Computed values

We ran G0W0 with spin-orbit coupling on AgMgGaTe3 (Cm) and found that its calculated E_gap is 1.19 eV. When alpha-lithium aluminium oxide is calculated with derived from AFQMC on cohesion (with the RPA's size correction), the correlation part of the cohesive energy is 1.71 eV/atom. When orthorhombic silicon monophosphide (Cmc21, orthorhombic) is calculated with diffusion Monte Carlo on cohesion (with LDA's fixed nodes), the DMC cohesive energy is 4.17 eV/atom. We ran r2SCAN+rVV10 on a (130)-oriented surface of orthorhombic Ho4InSe2 (holmium indium selenide) (Cmcm, orthorhombic) and found that its surface energy is 0.95 J/m2. When monoclinic KAl3Si3O10(OH)2 (Cc, monoclinic) is calculated with HSE06, the calculated min. direct gap is 6.74 eV. We ran r²SCAN on triclinic LiAg4F7 (lithium silver fluoride) (P1, triclinic) and found that its density is 5.96 g/cc, its energy above the convex hull of competing phases is 20 meV atom⁻¹ and its atomization energy per atom is 3.15 eV/atom. We ran r²SCAN on V3C (C2221) and found that its density is 5.88 g/cc, its atomization energy per atom is 5.76 eV/atom and its density of states at the Fermi level is 0.437 per eV per atom. We ran r2SCAN+U on monoclinic BaMn2Fe4O11 (barium manganese iron oxide) (Cc, monoclinic) and found that its calculated min. direct gap is 1.55 eV.